At the DFT (PBEsol) level, an In adatom on Pt(111) (no chemical reaction with the support) (remark: the same calculation in r2SCAN+rVV10 missed its lab check) shows an energy released on adsorbing a free atom from vacuum (positive if exothermic) of 4.05 eV.
At the r2SCAN meta-GGA level, an O atom (bonded to 2 Ga and 1 Zn; 3.58 Å from the defect) at interstitial H (charge +1; as a hydroxyl; nearest metals Ga at 2.4 Å, Ga at 2.4 Å, Ga at 2.8 Å, Zn at 2.9 Å and Ga at 3.0 Å) in amorphous gallium zinc oxide with an atomic Ga:Zn ratio of 5:1 (remark: such values missed their lab check; a learned potential made the glass) shows a ¹⁷O quadrupole coupling C_Q (eQV_zz/h) of 4.16 MHz and an asymmetry ηQ of the quadrupole coupling tensor of 0.75.
At the PBEsol on r2SCAN geometries level, diffusion of interstitial tantalum in NbB₂ (P6/mmm) (remark: not checked against measurements) shows an in-plane migration barrier, (001) plane of 1.16 eV, an upper bound on the 3D migration barrier of 2.09 eV and a solution energy at the highest saddle point, relative to bulk Ta of 12.62 eV.
At the PBEsol + Landauer transport level, the Σ17 (530)[001] symmetric tilt boundary in bcc tungsten containing boron impurities (interstitial solute, N/A = 1.14 nm⁻²) (remark: the same calculation in r2SCAN missed its lab check on pure metals' clean boundaries; may not be converged) shows a solute contribution to the specific grain boundary resistance of -0.12 fΩ m², a Sharvin-corrected specific resistance of 1.28 fΩ m², a mean probability of electron backscattering at the interface of 54.1 % and a conductance per area from the Landauer formula of 0.4238 ×10¹⁵ S/m².